Simulation summary

Task: estimate the DFT (PBEsol) result for a neutral Al antisite on the Co site in CoAl₄ (I4/mmm) (Co-rich case, periodic cell with 25 atoms).
Answer: ΔEf 1.78 eV

Q: What does DFT (r2SCAN) give for a neutral Ni vacancy defect in Zr₂PdNiCu₂Ga₂ (P4̄m2) (relative to the pure elements, supercell of 32 atoms)?
A: The ΔEf is 1.00 eV.

Task: estimate the DFT (r2SCAN) result for a neutral Ca vacancy defect in Ca₃Y₃AgS₈ (R3̄m) (relative to the pure elements, supercell of 30 atoms).
Answer: ΔEf 4.65 eV

Q: What does mBEEF give for a neutral S vacancy (site 7 of 7) in TiMo3S7Se (Pm) (24-atom cell, from the pure elements) (remark: doubtful: it includes the strain energy of another functional's geometry)?
A: The ΔEf is 2.91 eV.

Q: What does SevenNet-l3i5 (machine-learned potential) give for a neutral native C interstitial in SnSi₇C₈ (C2) (relative to the pure elements, supercell of 48 atoms)?
A: The ΔEf is 3.11 eV.

Task: estimate the vdW-DF-cx result for a neutral As-on-P antisite (next to 4 Ga) in InGaPAs (P-4m2) (32-atom cell, from the pure elements) (remark: doubtful: it includes the strain energy of another functional's geometry).
Answer: ΔEf 0.06 eV

Task: estimate the rMS-RPBEl result for a neutral Ga vacancy defect (site 4 of 7) in Ga₇N₂P₂As₃ (P1) (relative to the pure elements, supercell of 28 atoms) (remark: doubtful: it includes the strain energy of another functional's geometry).
Answer: ΔEf 2.64 eV

Task: estimate the MACE-MPA-0 (machine-learned potential) result for a neutral Te vacancy defect (next to 3 Cu and 1 In) in CuInTe₂ (copper indium ditelluride) (R3m) (relative to the pure elements, supercell of 28 atoms).
Answer: ΔEf 1.53 eV

Q: What does DFT (r2SCAN) give for a neutral Mn vacancy defect (4-fold site) in cubic quadruple perovskite LaMn₇O₁₂ (relative to the pure elements, supercell of 40 atoms)?
A: The ΔEf is 4.32 eV.

Q: What does SOGGA11 give for a neutral W vacancy (8-fold site) in V4W3Mn (P4/mmm) (32-atom cell, from the pure elements) (remark: doubtful: it includes the strain energy of another functional's geometry)?
A: The ΔEf is 2.48 eV.

Q: What does r2SCAN+D3(BJ) give for a neutral Ge-on-Si antisite (site 1 of 7) in Ge3Si7C2 (P3m1) (36-atom cell, from the pure elements)?
A: The ΔEf is 0.17 eV.

Q: What does DFT (PBEsol) give for a neutral Ge vacancy in SrCa2In2Ge (Cmcm) (36-atom cell, from the pure elements)?
A: The ΔEf is 1.79 eV.

Q: What does DFT (r2SCAN) give for a neutral S vacancy defect (3-fold site) in Sr₂SiS₄ (Ama2) (relative to the pure elements, supercell of 28 atoms)?
A: The ΔEf is 3.28 eV.

Task: estimate the PET-OMAD-S (machine-learned potential) result for a neutral Sc vacancy defect in Sc₂CS (R3̄m) (relative to the pure elements, supercell of 28 atoms).
Answer: ΔEf 7.27 eV

Q: What does rev-vdW-DF2 give for a neutral Ge vacancy defect (site 5 of 5) in Ge₅S₂Se₂Te (Cm) (relative to the pure elements, supercell of 30 atoms) (remark: doubtful: it includes the strain energy of another functional's geometry)?
A: The ΔEf is 0.59 eV.

Task: estimate the DFT (LDA) result for the neutral Li interstitial in In₄Se₃S (Pmm2) (relative to the pure elements, supercell of 32 atoms) (remark: doubtful: it includes the strain energy of another functional's geometry).
Answer: ΔEf -0.91 eV

Q: What does DFT (LDA) give for a neutral W antisite on the Co site in W₂Ru₃Co₃ (P6̄m2) (relative to the pure elements, supercell of 24 atoms) (remark: doubtful: it includes the strain energy of another functional's geometry)?
A: The ΔEf is 0.52 eV.

Q: What does DFT (LDA) give for a neutral Mg vacancy (next to 4 Mg and 4 Zn) in Mg2ScZn (F-43m) (32-atom cell, from the pure elements) (remark: doubtful: it includes the strain energy of another functional's geometry)?
A: The ΔEf is 0.93 eV.

Q: What does hybrid DFT (HSE06) give for a neutral P vacancy defect (site 4 of 4) in In₂GaP₂As (Pm) (relative to the pure elements, supercell of 24 atoms) (remark: doubtful: it includes the strain energy of another functional's geometry)?
A: The ΔEf is 2.95 eV.

Q: What does SOGGA give for a neutral Te vacancy defect in Y₄As₃Te (Pmmm) (relative to the pure elements, supercell of 32 atoms) (remark: doubtful: it includes the strain energy of another functional's geometry)?
A: The ΔEf is 3.58 eV.

Task: estimate the hybrid DFT (HSE06) result for a neutral vanadium vacancy defect in VNiP (P6̄2m) (relative to the pure elements, supercell of 27 atoms) (remark: doubtful: it includes the strain energy of another functional's geometry).
Answer: ΔEf 1.31 eV

Task: estimate the OFR2 result for a neutral Li vacancy defect in LiLuNiGe (F4̄3m) (relative to the pure elements, supercell of 32 atoms) (remark: doubtful: it includes the strain energy of another functional's geometry).
Answer: ΔEf -0.04 eV

Q: What does DFT (r2SCAN) give for a neutral native Hf interstitial in HfRe₃S₄Te₄ (R3m) (relative to the pure elements, supercell of 24 atoms)?
A: The ΔEf is 0.00 eV.

Q: What does PET-OMat-S (machine-learned potential) give for a neutral Fe vacancy defect in MgCu2-type ZrFe₂ (Fe-rich case, periodic cell with 24 atoms)?
A: The ΔEf is 2.59 eV.

Task: estimate the OFR2 result for a neutral Zn vacancy defect (site 3 of 3) in ScAu₄Zn₃ (P4/mmm) (relative to the pure elements, supercell of 32 atoms) (remark: doubtful: it includes the strain energy of another functional's geometry).
Answer: ΔEf 0.61 eV

Q: What does DFT (PBEsol) give for the neutral C interstitial in Sc₂ZrNiCu₂Al₃ (Amm2) (relative to the pure elements, supercell of 36 atoms)?
A: The ΔEf is 0.19 eV.

Q: What does MACE-MPA-0 (machine-learned potential) give for a neutral Nb vacancy defect (site 2 of 2) in Ca₂Nb₃O₈ (C2/m) (relative to the pure elements, supercell of 26 atoms)?
A: The ΔEf is 0.15 eV.

Task: estimate the SevenNet-0 (machine-learned potential) result for a neutral Ta vacancy (site 2 of 3) in Ta4NbVN6 (P-6) (36-atom cell, from the pure elements).
Answer: ΔEf 2.90 eV

Task: estimate the DFT (PBEsol) result for a neutral Mo vacancy defect (next to 8 Mo) in TiNb₂Mo₃ (Cmm2) (relative to the pure elements, supercell of 24 atoms).
Answer: ΔEf 3.70 eV

Q: What does r2SCAN+rVV10 give for a neutral native La interstitial in Ba₄La₃YTe₈ (R3̄m) (relative to the pure elements, supercell of 32 atoms)?
A: The ΔEf is 3.04 eV.

Task: estimate the SevenNet-l3i5 (machine-learned potential) result for a neutral N vacancy (next to 1 B) in AlBN2 (P3m1) (36-atom cell, from the pure elements).
Answer: ΔEf 4.25 eV

Task: estimate the rev-vdW-DF2 result for a neutral Pd vacancy (next to 7 Ag, 1 Mg and 4 Pd) in MgPd6Ag5 (C2/m) (36-atom cell, from the pure elements) (remark: doubtful: it includes the strain energy of another functional's geometry).
Answer: ΔEf 1.09 eV